{"compound": "CCHCHCHCCHCHC* + O* -> CCHCHCCCHCHC* + OH* on Pt (111)", "method": "RPBE//rev-vdW-DF2", "activation barrier from the separately adsorbed reactants [eV]": 0.76}
{"compound": "tungsten impurity diffusion along the Σ7 [-111](321) STGB of FCC iridium", "method": "DFT-r2SCAN", "remark": "this method missed its lab check", "migration barrier of the pair of substitutional W and a vacancy on Ir sites (along [-111]) [eV]": 1.61, "migration barrier of the pair of substitutional W and a vacancy on Ir sites (along [1-45]) [eV]": 1.61}
{"compound": "atomic H on Co–Si-terminated CoSi(100) in the presence of 17.9 preadsorbed H per nm²", "system": "supercell area of 1.17 nm²", "method": "rev-vdW-DF2", "remark": "this method missed its lab check on clean surfaces", "formation energy (against H2(g)) [eV]": -0.02, "change in adsorption energy from the clean surface (positive if weaker) [eV]": 0.20}
{"compound": "the reaction HfHCp(NH)* → HfH(NH)* + (Cp)* on Hf/N-terminated HfN(100)", "method": "r2SCAN+rVV10//rev-vdW-DF2", "remark": "the same calculation in rev-vdW-DF2 missed its lab check; the saddle has no imaginary mode on a rigid slab; a much lower path may exist; DFT didn't follow the whole path", "activation barrier from the adsorbed reactant [eV]": 1.64}
{"compound": "SiO₂ on InGaZnO₄ (both amorphous)", "system": "In atom (bonded to 4 O at 2.02 to 2.19 Å and 1 N at 2.28 Å; bonded to the added N; 0.1 Å into the amorphous InGaZnO4 from the interface) at an O vacancy with added N (charge +1; 0.3 Å into the amorphous InGaZnO4 from the interface) in a stack", "method": "HSE06 ΔSCF", "remark": "atoms' shifts narrowly missed their lab check; one small model of the interface; includes a wider rearrangement of the stack", "core-level In 3d binding-energy shift (relative to the same atom without the defect) [eV]": 0.16}
{"compound": "uncovered (0001) surface of the hexagonal phase of La₂O₃", "system": "ordered monolayer of the phosphonic acid C10H6F17O3P (R-PO(OH)2 → RPO3H* + H*, R = 1H,1H,2H,2H-perfluorodecyl, H* on a surface anion), grafting density 2.49 molecules/nm², 1 per simulation cell", "method": "rev-vdW-DF2", "remark": "this kind of calculation missed its lab check; such changes were mostly too negative; protons moved, so the layer isn't quite the equation's product; includes a rearrangement of the surface", "change in work function on coating (the step in the vacuum level, with no band bending) [eV]": -0.31}
{"compound": "solid Co2(C11H28Si4)(CO)6 (C11H28Si4 has SMILES C#C[Si]([Si](C)(C)C)([Si](C)(C)C)[Si](C)(C)C)", "system": "crystalline molecular solid, Pbca phase, Z = 8 per primitive cell", "method": "r2SCAN+rVV10//rev-vdW-DF2", "remark": "the same calculation in rev-vdW-DF2 missed its lab check on differences between like compounds", "static sublimation energy (no vibrations) [kJ/mol]": 130.6, "sublimation enthalpy at 298 K (estimated as the static energy minus 2RT) [kJ/mol]": 125.6}
{"compound": "TiAlN2", "space_group": "I41/amd", "system": "V on Ti's site, an ordered alloy", "method": "RPBE on r2SCAN geometries", "remark": "not checked against measurements", "solution energy (against bulk V and bulk Ti) [eV]": 1.16}